- SrTa2O6 (strontium metatantalate) (P4/mmm, #123), neutral Va_Ta, 36-atom cell: r²SCAN mean outward relaxation of the nearest neighbours around the defect -0.285 Å, displacement d_max of the most displaced host atom 1.516 Å
- CaTiO3 (calcium titanate) (Imma, #74), neutral Va_Ti, 40-atom cell: r²SCAN mean outward relaxation of the nearest neighbours around the defect 0.080 Å, displacement d_max of the most displaced host atom 0.256 Å
- BiGeSbTe4 (P2, #3), neutral Sb_Ge (6-fold site), 28-atom cell: r²SCAN mean outward relaxation of the nearest neighbours around the defect 0.044 Å, displacement d_max of the most displaced host atom 0.211 Å
- Sr-Pd-Al compound SrPd4Al8 (C2/m, #12), neutral Pd_Al (10-fold site), 26-atom cell: r²SCAN mean outward relaxation of the nearest neighbours around the defect -0.023 Å, displacement d_max of the most displaced host atom 0.174 Å
- ordered Cd0.125Zn0.875Se0.25Te0.75 (Pmm2, #25), neutral Va_Se (site 2 of 2), 32-atom cell: r²SCAN mean outward relaxation of the nearest neighbours around the defect 0.068 Å, displacement d_max of the most displaced host atom 0.788 Å
- PtSeTe (C2/m, #12), neutral Te_Se (site 2 of 2), 36-atom cell: r2SCAN+D3(BJ) mean outward relaxation of the nearest neighbours around the defect 0.024 Å, displacement d_max of the most displaced host atom 0.059 Å
- GaAl3P3As (Pm), neutral As vacancy, 32-atom cell: r²SCAN mean outward relaxation of the nearest neighbours around the defect -0.209 Å, displacement d_max of the most displaced host atom 0.351 Å
- ZnGa5O8 (I-4m2), neutral O vacancy (next to 3 Ga and 1 Zn), 28-atom cell: r²SCAN mean outward relaxation of the nearest neighbours around the defect -0.174 Å, displacement d_max of the most displaced host atom 0.610 Å
- Ba-Au-Ag compound Ba8Au5Ag (I-4, #82), neutral Ag_Au (site 1 of 2), 28-atom cell: r²SCAN mean outward relaxation of the nearest neighbours around the defect 0.035 Å, displacement d_max of the most displaced host atom 0.049 Å
- HfCoNiSi3 (R3m), neutral Si vacancy (next to 3 Co and 1 Ni), 24-atom cell: r²SCAN mean outward relaxation of the nearest neighbours around the defect -0.290 Å, displacement d_max of the most displaced host atom 1.097 Å
- Ga2In4SSe5 (P3m1, #156), neutral Va_In (site 3 of 4), 36-atom cell: r2SCAN+D3(BJ) mean outward relaxation of the nearest neighbours around the defect -0.787 Å, displacement d_max of the most displaced host atom 1.352 Å
- MgZr3Ti2 (P4/mmm), neutral Mg vacancy, 24-atom cell: r²SCAN mean outward relaxation of the nearest neighbours around the defect 0.004 Å, displacement d_max of the most displaced host atom 0.049 Å
- Ba2NiTe4O10Cl2 (P-1), neutral Te vacancy (3-fold site), 38-atom cell: HSE06 mean outward relaxation of the nearest neighbours around the defect 0.363 Å, displacement d_max of the most displaced host atom 1.048 Å
- Ag-Cu compound Ag2Cu7 (P-31m, #162), neutral Va_Cu (next to 6 Ag and 6 Cu), 27-atom cell: r²SCAN mean outward relaxation of the nearest neighbours around the defect -0.009 Å, displacement d_max of the most displaced host atom 0.028 Å
- La-In-Sn compound La14InSn (P4/mmm, #123), neutral Va_La (site 4 of 5), 32-atom cell: r²SCAN mean outward relaxation of the nearest neighbours around the defect -0.152 Å, displacement d_max of the most displaced host atom 0.471 Å
- scandium hafnium tantalum oxide ScHfTaO6 (P4_2nm, #102), neutral Va_Hf, 36-atom cell: r²SCAN mean outward relaxation of the nearest neighbours around the defect 0.210 Å, displacement d_max of the most displaced host atom 0.718 Å